low-density a-InGaZnO$_4$ model with ρ = 5.24 g·cm⁻³, O atom (bonded to 1 In, 1 Ga and 1 Zn at 1.85 to 2.14 Å), defect-free, quenched sample 1 | r²SCAN (remark: such values missed their lab check; a learned potential made the glass) | ¹⁷O quadrupole coupling C_Q (eQV_zz/h): 3.74 MHz | η$_Q$: 0.53